Computed values

Crystal	System	Method	Remark	Shortest O-H···S hydrogen bond length, from surface H to acceptor S [Å]
thiophene adsorbed on amorphous SiO2 with 4.1 OH per nm²	molecularly adsorbed at 0.69 per nm²	r2SCAN+rVV10	one small patch, and a learned potential made the glass; the surface is metastable, as it has a lower form	2.40